Computed values

We ran PET-OMAD-S (machine-learned potential) on Ga₃HfPd₄ (R3̄m) and found that its formation energy is -0.7 eV per atom.
We ran RPA@r²SCAN on NbRu2Mg (Fm-3m) (remark: doubtful: it includes the strain energy of another functional's geometry) and found that its formation energy is -0.3 eV per atom.
We ran r²SCAN on C₃Si₂ (Imm2) (remark: doubtful: it includes the strain energy of another functional's geometry) and found that its formation energy is 0.5 eV per atom.
We ran GGA-PBEsol on HfNbScTi₅ (Amm2) and found that its formation energy is 0.1 eV per atom.
When C₁₂SiSn (R3m) is calculated with PET-OMat-S (machine-learned potential), the formation energy is 0.7 eV per atom.
We ran MACE-MPA-0 (machine-learned potential) on WCo5Pd2 (Fmmm) and found that its formation energy is 0.1 eV per atom.
We ran LDA on Ba₆Ni₅O₁₅ (R32) (remark: doubtful: it includes the strain energy of another functional's geometry) and found that its formation energy is -2.1 eV per atom.
We ran PET-OMat-S (machine-learned potential) on AgAuNa₂Se₂ (P6̄m2) and found that its formation energy is -0.6 eV per atom.
When Ni₄Pd (C2/m) is calculated with SevenNet-l3i5 (machine-learned potential), the formation energy is 0.0 eV per atom.
We ran MS0 on CsRbAgBi (Ama2) and found that its formation energy is -0.4 eV per atom.
We ran r²SCAN on Au₂U (P6/mmm) (remark: not the ground state; doubtful: it relaxed to a cell whose proportions differ from the given one's by over 8%) and found that its formation energy is -0.5 eV per atom.
We ran MS-PBEl on CoLaPb₂ (Cmcm) (remark: doubtful: it includes the strain energy of another functional's geometry) and found that its formation energy is -0.3 eV per atom.
When Fe₂InU (Fm3̄m) is calculated with GGA-PBEsol (remark: doubtful), the formation energy is 0.2 eV per atom.
We ran r²SCAN on O₃Sc (Cmcm) and found that its formation energy is -2.1 eV per atom.
We ran optB86b-vdW on ε-InSe (P-6m2) (remark: doubtful: it includes the strain energy of another functional's geometry) and found that its formation energy is -0.5 eV per atom. In experiments on InSe (phase not stated), the formation enthalpy is -28 kcal/mol (298 K).
When C₄Mo₂SiTi (P3m1) is calculated with GGA-PBEsol, the formation energy is 0.2 eV per atom.
We ran SCAN on AgY₄Zn (P4/mmm) and found that its formation energy is -0.3 eV per atom.
When Cu₂IrMo₄Rh (P4/mmm) is calculated with LDA, the formation energy is 0.1 eV per atom.
When Mo₅Ru (C2/m) is calculated with GGA-PBEsol, the formation energy is 0.2 eV per atom.
When F₁₂MnSnTl₄ (R3̄m) is calculated with optB88-vdW (remark: doubtful: it includes the strain energy of another functional's geometry), the formation energy is -2.5 eV per atom.
When F₆RaTi (R3̄m) is calculated with LAK (remark: doubtful: it includes the strain energy of another functional's geometry), the formation energy is -4.0 eV per atom.
When CaPd₈Sn₄Sr (I422) is calculated with SevenNet-0 (machine-learned potential), the formation energy is -0.7 eV per atom.
We ran r²SCAN on Ag₂AlGaSSe₃ (P1) and found that its formation energy is -0.7 eV per atom.
When MnNi₅Pt₄ (P4/m) is calculated with SevenNet-0 (machine-learned potential), the formation energy is -0.1 eV per atom.